Simulation summary

crystal	symmetry	system	functional	remark	result
a-InZnO (In:Zn = 1:3)	-	O atom (bonded to 1 In and 3 Zn; 2.80 Å from the defect) at interstitial H (charge +1; as a hydroxyl; nearest metals Zn at 2.5 Å, Zn at 2.5 Å, Zn at 2.6 Å, Zn at 2.6 Å and Zn at 2.6 Å)	HSE06 on r2SCAN geometries	such values missed their lab check; a learned potential made the glass; includes a lasting rearrangement of the glass; the sign means little, as η is near 1	quadrupole coupling C_Q of ¹⁷O 1.85 MHz
slab model of the tetragonal Hf0.5Zr0.5O2 (001) surface (P42/nmc, free-standing, 6 cation layers)	-	clean (1×2) surface unit cell, Hf planes alternating with Zr planes, indexed to a 3.6 × 3.6 × 5.2 Å bulk cell	r2SCAN+rVV10	not checked against measurements; it may have no barrier to the lower form; only metastable; the k-mesh can miss a band edge	ionisation energy (mean of both faces) 7.61 eV; electron affinity (mean of both faces) 3.54 eV; calculated band gap (counting any surface states) 4.07 eV
aqueous cleavage of the Ge-H bond of GeH(GeH3)2-H (a cluster model of germanium) by water (helped by F⁻)	-	direct reaction in 1 M etchant without forming an adduct, 3 extra explicit solvent waters	PBE0-D3(BJ)/SMD//B3LYP-D4	this method missed its lab check	Gibbs energy of the reactant complex relative to the separated reactants (25 °C) 25.4 kJ/mol; Gibbs energy of the transition state relative to the separated reactants (Ge-O forms, Ge-H breaks and H transfer, 25 °C) 151.7 kJ/mol; Gibbs energy of the product complex relative to the separated reactants (25 °C) 35.0 kJ/mol
PbTaSe2	P-6m2, no. 187	at the r2SCAN equilibrium geometry	PBEsol + Boltzmann transport with a constant mean free path	the same calculation in r2SCAN missed its lab check; the lattice has imaginary phonons at 295 K in one or more functionals; a component's sign depends on the scattering that is assumed; so anisotropic that a polycrystal's value can lie far from the mean	ordinary weak-field Hall coefficient at 295 K (negative if electron-like) (field along a) 5.08 ×10⁻¹⁰ m³/C; ordinary weak-field Hall coefficient at 295 K (negative if electron-like) (field along c) 3.47 ×10⁻¹⁰ m³/C; ordinary weak-field Hall coefficient at 295 K (negative if electron-like) (averaged over directions) 4.54 ×10⁻¹⁰ m³/C
gas-phase dissociation Si(vinyl)Cl → Si(vinyl) + Cl	-	-	r2SCAN-D4//ωB97X-D3(BJ)	not checked against measurements	bond dissociation energy at 0 K 4.43 eV
amorphous hydrogenated silicon carbide (a-SiC:H) containing 42 at.% hydrogen (Si40C44H60 model)	-	reaction Si-CH3 + H2O → Si-OH + CH4 of one molecule with one Si-CH3 bond, for cleavage of one typical Si–C bond of length 1.88 Å, Si center bound to 4 C, departing C bound to 3 H and 1 Si, angles at C of 106°, 108° and 120° to the bond	PBE0-D3(BJ) on r2SCAN+rVV10 geometries	barely checked against measurements; the glass is a bond-switching model; probably about 0.2 eV too low, to judge by coupled cluster on molecules	transition-state energy (relative to the free gas and the empty glass) 2.30 eV; activation barrier (from the molecule's lowest state beside the bond) 2.51 eV
gaseous AlH2Br	-	10 Pa in 100 Pa N2	unimolecular rate theory on ωB97M-V//PBE0-D3(BJ)	this method missed its lab check on main-group rates	log10 of the total one-step unimolecular decomposition rate in s⁻¹ (100 °C) -27.8; log10 of the total one-step unimolecular decomposition rate in s⁻¹ (200 °C) -19.6; log10 of the total one-step unimolecular decomposition rate in s⁻¹ (300 °C) -14.2; log10 of the total one-step unimolecular decomposition rate in s⁻¹ (400 °C) -10.5
unpassivated silicon (100) in the p(2×2) tilted-dimer structure	-	C atom (bonded to O and Co; one of 2 alike) of intact adsorbed Co(CO)3(NO), areal coverage of 0.85 per square nanometer	PBEsol ΔSCF on r2SCAN+rVV10 geometries	its lab check passed, but had no case like this; less sure, as electrons probably drifted into a level that the hole pulls down	core-level C 1s binding energy (from the vacuum level of the adsorbate-free surface, calibrated to one measured line) 291.50 eV
NiSi	Pnma, no. 62	vacancy-assisted Ga migration, replacing silicon, paired with a silicon vacancy, b the shortest and c the longest axis	optB86b-vdW on r2SCAN geometries	not checked against measurements; an upper bound; activation energies built on it missed their lab check	migration barrier (along [010]) 1.48 eV; upper bound on the migration barrier (in all three dimensions) 1.54 eV; top of the highest hop in which the guest moves (above the lowest guest-vacancy pair) 0.57 eV
gas-phase oxidative addition of H2 to Ni(CO)3 to form NiH2(CO)3	-	-	transition-state theory with Eckart tunneling on PW6B95-D3(BJ)//ωB97X-D3(BJ)	the same calculation in ωB97M-V missed its lab check on rates; may be far slower at low pressure	log10 of the rate constant in cm³ molecule⁻¹ s⁻¹ (100 °C, high-pressure limit) -34.6; log10 of the rate constant in cm³ molecule⁻¹ s⁻¹ (200 °C, high-pressure limit) -29.7; log10 of the rate constant in cm³ molecule⁻¹ s⁻¹ (300 °C, high-pressure limit) -26.5; log10 of the rate constant in cm³ molecule⁻¹ s⁻¹ (400 °C, high-pressure limit) -24.3
InAs	F-43m, no. 216	N_As at the ISF on the (111) plane, q = 0	PBEsol on rescaled r2SCAN geometries (VASP)	not checked against measurements	segregation energy (on the site nearest the fault plane, negative if bound) -0.003 eV; segregation energy (on the lowest site near the fault, negative if bound) -0.008 eV
amorphous form of InGaZnO4	-	O atom (bonded to 1 Ga and 2 Zn; 3.42 Å from the defect) at interstitial H (charge -1; as H on metal; nearest metals Zn at 1.7 Å, Ga at 1.7 Å, Zn at 2.7 Å, Ga at 3.2 Å and Ga at 3.2 Å)	r2SCAN	not checked against measurements; a learned potential made the glass; usually not the lowest form at this charge; without the cell's charged background, about 0.2 eV higher per unit of positive charge; with the core hole its sign may differ	initial-state O 1s binding-energy shift (relative to its element's mean in the defect-free film) -0.26 eV; initial-state O 1s binding-energy shift (relative to the same atom without the defect) -0.08 eV
gaseous HfCl3(NH3)	-	name: amminetrichlorohafnium	CCSD(T)//ωB97X-D3(BJ)	not checked against measurements	vertical ionization energy 6.81 eV; adiabatic ionization energy 5.87 eV; vertical electron affinity 0.80 eV; adiabatic electron affinity 1.11 eV; anion vertical detachment energy 1.35 eV
slab model of the orthorhombic Pca21 HfO2 (100) surface (free-standing, 6 cation layers)	-	polarization along c, chlorine substituted for oxygen 2:1 on both surfaces, 1 O replaced per surface per 25 Å² cell	r2SCAN+rVV10	not checked against measurements	surface stress along the cell's 5.01 Å edge (positive if tensile) -2.89 N/m; surface stress perpendicular to the cell's 5.01 Å edge (positive if tensile) -4.95 N/m; magnitude of the shear surface stress along the cell's 5.01 Å edge 1.74 N/m
N at the Σ5 (310)[001] symmetric tilt grain boundary in fcc Rh	-	most stable site, one solute atom per 0.91 nm²	r2SCAN	-	shortest N-Rh distance from the solute 1.96 Å; Bader charge of the N solute -0.85 e; Voronoi volume of the N solute 9.8 Å³
gas-phase dissociative electron attachment e⁻ + Pd(allyl)F → Pd(allyl)⁻ (rearranged) + F	-	-	r2SCAN-D4//ωB97X-D3(BJ)	not checked against measurements	thermochemical threshold energy at 0 K 3.70 eV
Ca-Zr co-doped wurtzite AlN with 4.17% Ca and 4.17% Zr on the cation sites	-	zero stress, one Al44Ca2Zr2N48 special quasirandom structure (SQS)	HSE06 on r2SCAN+rVV10 geometries	this method missed its lab check	calculated band gap (counting any defect levels) 4.71 eV
Sb in place of one Ir atom 4.4 Å below the Ir(111) surface	-	-	r2SCAN+rVV10 on rescaled rev-vdW-DF2 geometries	the same calculation in rev-vdW-DF2 missed its lab check on pure metals	substitution energy (Sb taken from gaseous SbH3 minus 3/2 H2, Ir returned to solid Ir) -0.16 eV
4H-SiC	-	C interstitial next to a Sc atom occupying a Si lattice site (C_i–Sc_Si), 4H polytype, charge -2, Cs symmetry, local vibrational mode: the highest of 3, mainly a stretch of C-C	HSE06 at r2SCAN's lattice	-	harmonic wavenumber 1513 cm-1
clean Ru(0001) surface	-	reaction [C6H17N2Si]* + TiCl4 → Cl* + [C6H17N2Si]TiCl3* at a full inhibitor layer of bis(dimethylamino)dimethylsilane (bound by SiMe2(NMe2)2 → SiC6H17N2* + ½ H2; 1.9 per nm²), simulation cell cross-section 1.57 nm²	rev-vdW-DF2//r2SCAN+rVV10	not checked against measurements	reaction energy (from the separated reactants to the adsorbed products) -0.58 eV
β-Si3N4(0001) with 6.0 F and 6.0 NH per nm²	-	surface F atom (bonded to Al of the adsorbate; 1.8 Å above the adsorbate-free surface's top heavy atom) beside reacted AlMe2(OiPr) (split into C4H10AlFO (with F from the slab, on F) and CH3 (on Si)), areal coverage of 0.67 per square nanometer	r2SCAN ΔSCF on r2SCAN+rVV10 geometries	its lab check passed, but had no case like this; other products may be lower	core-level F 1s binding energy (from the vacuum level of the adsorbate-free surface, calibrated to one measured line) 690.23 eV
gas-phase reaction Ru(tmm)(CO)2 + Si(CH3)(OSiH3)3 → Ru(Si(OSiH3)3)(CH3)(tmm)(CO)2	-	second reactant: a molecular model of a methyl; surface modeled: a low-k organosilicate; tmm: trimethylenemethane	r2SCAN-D4//ωB97X-D3(BJ)	not checked against measurements	activation enthalpy at 298 K (from separated reactants, singlet path) 30.3 kJ/mol
the reaction C2H5* → C2H4* + H* on Si-terminated C54-TiSi2(111)	-	-	rev-vdW-DF2	not checked against measurements	reaction energy (each species adsorbed separately) 0.37 eV
baddeleyite (ZrO2)	-	vacant O site next to a Si atom occupying a Zr lattice site (Va_O–Si_Zr), most favourable atomic arrangement for each defect charge	HSE06	not checked against measurements	lowest principal value of the elastic dipole (positive if it expands the crystal) (charge +2, Fermi level at the valence band top) -15.8 eV; middle principal value of the elastic dipole (positive if it expands the crystal) (charge +2, Fermi level at the valence band top) -5.3 eV; highest principal value of the elastic dipole (positive if it expands the crystal) (charge +2, Fermi level at the valence band top) 11.4 eV